formula	symmetry	functional	remark	largest atomic moment [μB]	magnetisation [T]	size of the spin polarisation at Fermi level [%]	lead of parallel spins over the best other order [meV per magnetic atom]
BaAcCu2O5	P4/mmm	r2SCAN	the magnetic order is undecided	0.30	0.00	0.0	-2